Calculated properties

crystal	symmetry	case	theory	remark	nearest-neighbour Pt–Te distance, charge state +3 [angstrom]	nearest-neighbour Pt–Te distance, charge state +2 [angstrom]	nearest-neighbour Pt–Te distance, charge state 0 [angstrom]
rhombohedral Bi2Te3	R-3m	interstitial Pt	DD-RSH-CAM	this charge state isn't settled	2.76	2.73	2.56